Computed values

Calculations on Mo4N3 (space group I4/mmm) (no spin) with r²SCAN yield a heat of formation of -0.24 eV/atom.

With r²SCAN+U, we obtain for Co$_{3}$Al$_{3}$Cr$_{2}$O$_{12}$ (space group R3) a heat of formation of -2.29 eV/atom.

Calculations on ThMnCo$_{2}$Ni$_{2}$ (space group Cmmm) with r²SCAN yield a heat of formation of -0.18 eV/atom.

With r²SCAN+rVV10, we obtain for RbNiZn$_{4}$Sb$_{2}$ (space group P4/mmm) a heat of formation of -0.12 eV/atom.

Calculations on Tl$_{2}$SnTe$_{5}$ (space group I4/mcm) with r²SCAN yield a heat of formation of -0.24 eV/atom.

With r²SCAN+rVV10, we obtain for molybdic oxide (MoO$_{3}$) (space group P1) (spin-unpolarized) a heat of formation of -2.03 eV/atom. In the lab, MoO3 (Pnma) shows a formation enthalpy of -754.3 kJ/mol, or -1.954 eV/atom.

Calculations on Ca$_{3}$La$_{8}$Ni$_{8}$ (space group R$\bar{3}$m) with r²SCAN yield a heat of formation of -0.15 eV/atom.

With r²SCAN+rVV10, we obtain for TlRh$_{2}$SbO$_{6}$ (space group P6$_{3}$/m) a heat of formation of -1.16 eV/atom.

With r²SCAN, we obtain for MgTa$_{2}$S$_{4}$ (space group Pnnm) a heat of formation of -1.38 eV/atom.

Calculations on MgHg (space group P63/mmc) with r²SCAN yield a heat of formation of -0.16 eV/atom. Experimentally, MgHg (Pm-3m) has a formation enthalpy of -56.3 kJ/mol (298 K, Knudsen effusion mass spectrometry).

Calculations on Na$_{2}$Rh$_{3}$PdB$_{4}$ (space group C222) with r²SCAN yield a heat of formation of -0.30 eV/atom.

With r²SCAN, we obtain for AgBSe$_{2}$ (space group I$\bar{4}$2d) a heat of formation of -0.13 eV/atom.